Task: estimate the r2SCAN+rVV10 result for HgNpSnBr6 (P312, trigonal).
Answer: hole mass (in the ab plane) 1.2 m_e and hole mass (along c) 1.3 m_e

Task: estimate the r2SCAN meta-GGA result for YRh4Zn8 (I4/mmm, tetragonal).
Answer: volume 15.3 Å³ per atom

Q: What does r2SCAN+rVV10 give for Ta3NbMoS10 (R3m, rhombohedral)?
A: The mean Bader basin volume (Ta) is 12.5 Å³, the mean Bader basin volume (Nb) is 12.4 Å³, the mean Bader basin volume (Mo) is 13.0 Å³ and the mean Bader basin volume (S) is 22.6 Å³.

Q: What does r2SCAN meta-GGA give for La6Ni2Al (Immm, orthorhombic)?
A: The electrons per atom (filled shells, La 5d) is 2.3, the band centre from the Fermi level (filled shells, La 5d) is -1.52 eV, the electrons per atom (filled shells, La 4f) is 0.2, the band centre from the Fermi level (filled shells, La 4f) is -1.36 eV, the electrons per atom (filled shells, Ni 3d) is 8.8 and the band centre from the Fermi level (filled shells, Ni 3d) is -2.28 eV.

Task: estimate the r2SCAN+rVV10 result for Sn3AsSCl (P21/m).
Answer: calculated band gap 0.00 eV

Task: estimate the r2SCAN meta-GGA result for Ir11Zn6B5 (Pmm2, orthorhombic).
Answer: states at Fermi level with spin-orbit coupling 0.26 per eV per atom and cohesive energy with spin-orbit coupling 5.30 eV/atom

Task: estimate the r2SCAN+U result for CaLa2Cr2Ti2O12 (C2, monoclinic).
Answer: net moment 0.00 μB per atom

Task: estimate the r2SCAN meta-GGA result for ScRuCu4 (F-43m, cubic).
Answer: absorption of a small sphere in water (400 to 700 nm) 12 μm²/μm³ and absorption of a small sphere in water (700 to 1350 nm) 2.9 μm²/μm³